## quartz (silica) in P3<sub>2</sub>21, nearest-neighbor Zr<sub>Si</sub>–S<sub>O</sub> pair, charge +1, spin 1/2, about C1 symmetry, nucleus: S with 1 Si at 2.13 Å and 1 Zr at 2.75 Å, part of the defect and with the most spin
HSE06 results
remark: the isotropic part lacks core polarization
principal ³³S hyperfine value (smallest in size): -64.0 MHz
principal ³³S hyperfine value (middle in size): -65.7 MHz
principal ³³S hyperfine value (largest in size): 187 MHz